First-principles data

When the etch step (*Ge)2(*GeH)Ge(SH) + HF(g) + HF(g) → (*Ge)2(*GeH)GeF + HF(g) + H2S(g) (HF replacing SH, with a second HF as the proton's relay) on Ge(100)-(2×1) bearing one H and one SH per dimer, with the SH groups lined up along one side of the row (at a site where one Ge atom starts bonded to S at 2.26, Ge at 2.45, Ge at 2.46, Ge at 2.50 Å, 1.28 nm² cell) is calculated with r2SCAN+rVV10, the d_Ge-F (new bond, product) is 1.77 Å. We ran r2SCAN+rVV10 on the etch step (*Ge)2(*SiF)GeF + F2(g) → (*Ge)2GeF2 + *SiF2 (F2 breaking the Ge-Si dimer bond) on Si0.5Ge0.5(100)-(2×1), with one F on each dimer atom (1.22 nm² cell) (remark: one random arrangement of the alloy) and found that its d_Ge-F (new bond, product) is 1.72 Å and its d_Si-F (new bond, product) is 1.59 Å.